Simulation summary

[r²SCAN+rVV10 and r²SCAN] ZrSe₂ (zirconium(IV) selenide) (P6₃mc, hexagonal): frequency of the most intense Raman mode = 195 cm⁻¹, percentage contribution of the strongest mode to the total integrated Raman intensity = 80, scattering efficiency per unit path length and solid angle of the strongest Raman peak = 8100 ×10⁻⁹ per cm per sr, total Raman scattering efficiency = 10000 ×10⁻⁹ per cm per sr, orientationally averaged clamped-ion permittivity = 10.23
[r2SCAN] Ba₂WO₅ (Pnma, orthorhombic): frequency of the most intense Raman mode = 821 cm⁻¹, percentage contribution of the strongest mode to the total integrated Raman intensity = 32, scattering efficiency per unit path length and solid angle of the strongest Raman peak = 370 ×10⁻⁹ per cm per sr, total Raman scattering efficiency = 1200 ×10⁻⁹ per cm per sr, orientationally averaged clamped-ion permittivity = 4.22
[r2SCAN] low-temperature monoclinic bismuth orthophosphate: frequency of the most intense Raman mode = 98 cm⁻¹, percentage contribution of the strongest mode to the total integrated Raman intensity = 20, scattering efficiency per unit path length and solid angle of the strongest Raman peak = 140 ×10⁻⁹ per cm per sr, total Raman scattering efficiency = 690 ×10⁻⁹ per cm per sr, orientationally averaged clamped-ion permittivity = 4.18
[r2SCAN] VS (vanadium(II) sulfide) (P6₃/mmc, hexagonal): frequency of the most intense Raman mode = 289 cm⁻¹
[r2SCAN] beta-dizirconium oxide phosphate: frequency of the most intense Raman mode = 1112 cm⁻¹, percentage contribution of the strongest mode to the total integrated Raman intensity = 23, scattering efficiency per unit path length and solid angle of the strongest Raman peak = 100 ×10⁻⁹ per cm per sr, total Raman scattering efficiency = 430 ×10⁻⁹ per cm per sr, orientationally averaged clamped-ion permittivity = 3.30
[r2SCAN] La₂W₂O₉ (P1̄, triclinic): frequency of the most intense Raman mode = 885 cm⁻¹, percentage contribution of the strongest mode to the total integrated Raman intensity = 24, scattering efficiency per unit path length and solid angle of the strongest Raman peak = 410 ×10⁻⁹ per cm per sr, total Raman scattering efficiency = 1700 ×10⁻⁹ per cm per sr, orientationally averaged clamped-ion permittivity = 4.54
[r²SCAN+rVV10 and r²SCAN] CaB2N2H10 (C2): frequency of the most intense Raman mode = 2273 cm⁻¹, percentage contribution of the strongest mode to the total integrated Raman intensity = 17, scattering efficiency per unit path length and solid angle of the strongest Raman peak = 120 ×10⁻⁹ per cm per sr, total Raman scattering efficiency = 740 ×10⁻⁹ per cm per sr, orientationally averaged clamped-ion permittivity = 2.81
[r²SCAN+rVV10 and r²SCAN] Sn₃GeSe₄ (Pm, monoclinic): frequency of the most intense Raman mode = 134 cm⁻¹, percentage contribution of the strongest mode to the total integrated Raman intensity = 13, scattering efficiency per unit path length and solid angle of the strongest Raman peak = 20000 ×10⁻⁹ per cm per sr, total Raman scattering efficiency = 150000 ×10⁻⁹ per cm per sr, orientationally averaged clamped-ion permittivity = 14.70
[r2SCAN] Sr₆ScGa(BO₃)₆ (R3̄, rhombohedral): frequency of the most intense Raman mode = 335 cm⁻¹, percentage contribution of the strongest mode to the total integrated Raman intensity = 18, scattering efficiency per unit path length and solid angle of the strongest Raman peak = 21 ×10⁻⁹ per cm per sr, total Raman scattering efficiency = 110 ×10⁻⁹ per cm per sr, orientationally averaged clamped-ion permittivity = 3.12
[r²SCAN+rVV10 and r²SCAN] HgAl₂Te₄ (I4̄, tetragonal): frequency of the most intense Raman mode = 103 cm⁻¹, percentage contribution of the strongest mode to the total integrated Raman intensity = 58, scattering efficiency per unit path length and solid angle of the strongest Raman peak = 6800 ×10⁻⁹ per cm per sr, total Raman scattering efficiency = 12000 ×10⁻⁹ per cm per sr, orientationally averaged clamped-ion permittivity = 8.28
[r2SCAN] Sn₇GeO₁₆ (Immm, orthorhombic): frequency of the most intense Raman mode = 631 cm⁻¹, percentage contribution of the strongest mode to the total integrated Raman intensity = 58, scattering efficiency per unit path length and solid angle of the strongest Raman peak = 48 ×10⁻⁹ per cm per sr, total Raman scattering efficiency = 84 ×10⁻⁹ per cm per sr, orientationally averaged clamped-ion permittivity = 4.13
[r²SCAN+rVV10 and r²SCAN] C4H14Cl2NO8Sm (P21): frequency of the most intense Raman mode = 3596 cm⁻¹, percentage contribution of the strongest mode to the total integrated Raman intensity = 6, scattering efficiency per unit path length and solid angle of the strongest Raman peak = 27 ×10⁻⁹ per cm per sr, total Raman scattering efficiency = 460 ×10⁻⁹ per cm per sr, orientationally averaged clamped-ion permittivity = 2.55
[r2SCAN] fresnoite-type barium titanium germanate (P4bm, tetragonal): frequency of the most intense Raman mode = 226 cm⁻¹, percentage contribution of the strongest mode to the total integrated Raman intensity = 20, scattering efficiency per unit path length and solid angle of the strongest Raman peak = 83 ×10⁻⁹ per cm per sr, total Raman scattering efficiency = 420 ×10⁻⁹ per cm per sr, orientationally averaged clamped-ion permittivity = 3.28
[r2SCAN] YBi₃V₄O₁₆ (C222, orthorhombic): frequency of the most intense Raman mode = 886 cm⁻¹, percentage contribution of the strongest mode to the total integrated Raman intensity = 31, scattering efficiency per unit path length and solid angle of the strongest Raman peak = 800 ×10⁻⁹ per cm per sr, total Raman scattering efficiency = 2600 ×10⁻⁹ per cm per sr, orientationally averaged clamped-ion permittivity = 4.99
[r²SCAN+rVV10 and r²SCAN] CaMg₂Bi₂ (P3̄m1, trigonal): frequency of the most intense Raman mode = 88 cm⁻¹, percentage contribution of the strongest mode to the total integrated Raman intensity = 56, scattering efficiency per unit path length and solid angle of the strongest Raman peak = 3500 ×10⁻⁹ per cm per sr, total Raman scattering efficiency = 6300 ×10⁻⁹ per cm per sr, orientationally averaged clamped-ion permittivity = 10.77
[r2SCAN] fluorite-type AuIn₂: frequency of the most intense Raman mode = 115 cm⁻¹